compound, case, method, remark, result
N substituting for one Si atom at a depth of 3.1 Å in Si-terminated PtSi(011), "axes b < a < c, N relaxes off the site", rev-vdW-DF2, "a host atom moved far off its site; metastable, as the impurity lies lower away from the site", height of the nitrogen atom over the uppermost atoms of the pristine surface -3.06 Å; N displacement from the ideal lattice site 2.16 Å; nearest-neighbor N–Si distance 1.74 Å; nearest-neighbor N–Pt distance 2.08 Å; q_Bader(N) -1.69 e; maximum atomic displacement d_max in the host 1.34 Å
subsurface N interstitial in NiAl(110) (Al/Ni termination), "1.4 N atoms/nm², most stable site 2.15 to 4.3 Å deep", rev-vdW-DF2, -, height of the nitrogen atom over the uppermost atoms of the pristine surface -4.17 Å; nearest-neighbor N–Ni distance 1.87 Å; nearest-neighbor N–Al distance 1.98 Å; q_Bader(N) -2.13 e
Cu(100) with one top-layer Cu atom replaced by N, N relaxes off the site, rev-vdW-DF2, -, height of the nitrogen atom over the uppermost atoms of the pristine surface 0.34 Å; N displacement from the ideal lattice site 1.93 Å; nearest-neighbor N–Cu distance 1.86 Å; q_Bader(N) -0.97 e; maximum atomic displacement d_max in the host 0.18 Å
interstitial N in the subsurface of Si-terminated IrSi(011), "axes b < a < c, 1.3 N atoms/nm², most stable site up to 2.15 Å deep", rev-vdW-DF2, -, height of the nitrogen atom over the uppermost atoms of the pristine surface -2.48 Å; nearest-neighbor N–Si distance 1.73 Å; nearest-neighbor N–Ir distance 2.02 Å; q_Bader(N) -1.25 e
"subsurface N_i in TiSi2(111) (C54 phase, Si termination)", "axes a < b < c, the most weakly bound atom of an adsorbed layer of 4.4 N atoms/nm² (3 per cell), with the others left on the surface, most stable site 2.15 to 4.3 Å deep", rev-vdW-DF2, the clean surface is partly reconstructed, height of the nitrogen atom over the uppermost atoms of the pristine surface -3.27 Å; nearest-neighbor N–Si distance 1.82 Å; nearest-neighbor N–Ti distance 1.97 Å; shortest distance from this nitrogen atom to another nitrogen atom of the layer 3.96 Å; q_Bader(N) -2.13 e
atomic nitrogen adsorbed on the Al–Ir-terminated (110) surface of IrAl, "2.0 N atoms/nm², most stable site", rev-vdW-DF2, -, height of the nitrogen atom over the uppermost atoms of the pristine surface 0.69 Å; nearest-neighbor N–Al distance 1.84 Å; nearest-neighbor N–Ir distance 2.26 Å; q_Bader(N) -1.60 e
N in place of one Mo atom in the top plane of the Mo(110) surface, N relaxes off the site, rev-vdW-DF2, "metastable, as the impurity lies lower away from the site", height of the nitrogen atom over the uppermost atoms of the pristine surface 0.16 Å; N displacement from the ideal lattice site 1.42 Å; nearest-neighbor N–Mo distance 2.04 Å; q_Bader(N) -1.25 e; maximum atomic displacement d_max in the host 0.30 Å
Al-terminated Al3Ti(110) with one Ti atom 1.3 Å below the surface replaced by N, N relaxes off the site, rev-vdW-DF2, "metastable, as a structure with a displaced host atom lies lower", height of the nitrogen atom over the uppermost atoms of the pristine surface -2.56 Å; N displacement from the ideal lattice site 1.89 Å; nearest-neighbor N–Al distance 1.94 Å; nearest-neighbor N–Ti distance 2.00 Å; q_Bader(N) -2.30 e; maximum atomic displacement d_max in the host 0.30 Å
single nitrogen solute atom on a substitutional site 2.4 Å below the (111) surface of aluminum, N relaxes off the site, rev-vdW-DF2, "metastable, as a structure with a displaced host atom lies lower", height of the nitrogen atom over the uppermost atoms of the pristine surface -1.07 Å; N displacement from the ideal lattice site 2.34 Å; nearest-neighbor N–Al distance 1.98 Å; q_Bader(N) -2.61 e; maximum atomic displacement d_max in the host 0.28 Å
N substituting for one Al atom at a depth of 4.0 Å in Al-terminated Al3Ta(110), N relaxes off the site, rev-vdW-DF2, -, height of the nitrogen atom over the uppermost atoms of the pristine surface -2.59 Å; N displacement from the ideal lattice site 1.92 Å; nearest-neighbor N–Ta distance 1.98 Å; nearest-neighbor N–Al distance 2.12 Å; q_Bader(N) -1.96 e; maximum atomic displacement d_max in the host 0.19 Å
the transition state for diffusion of N into the Si-terminated TaSi2(10-12) surface, "1.0 N atoms/nm², between its most stable site on the surface and that up to 2.15 Å deep", rev-vdW-DF2, -, height of the nitrogen atom over the uppermost atoms of the pristine surface -1.07 Å; nearest-neighbor N–Si distance 1.71 Å; nearest-neighbor N–Ta distance 2.04 Å; q_Bader(N) -1.77 e
single N-for-Si substitution in the terminating Si plane of NiSi2(111), N relaxes off the site, rev-vdW-DF2, -, height of the nitrogen atom over the uppermost atoms of the pristine surface -0.78 Å; N displacement from the ideal lattice site 0.94 Å; nearest-neighbor N–Si distance 1.82 Å; nearest-neighbor N–Ni distance 2.06 Å; q_Bader(N) -1.72 e; maximum atomic displacement d_max in the host 0.63 Å